Task: estimate the OFR2 result for ordered Ir3Te0.5S1.5 (R3, rhombohedral) (remark: doubtful: it includes the strain energy of another functional's geometry).
Answer: E_mix (ref. Ir3Te2 and Ir3S2, both R32) 25.61 meV atom⁻¹

Q: What does PET-OMAD-S (machine-learned potential) give for Ir3TeS (R3, rhombohedral)?
A: The E_mix (ref. Ir3Te2 and Ir3S2, both R32) is 27.32 meV atom⁻¹.

Q: What does OFR2 give for ordered Ir3Te1.5S0.5 (R3, rhombohedral) (remark: doubtful: it includes the strain energy of another functional's geometry)?
A: The E_mix (ref. Ir3Te2 and Ir3S2, both R32) is 26.18 meV atom⁻¹.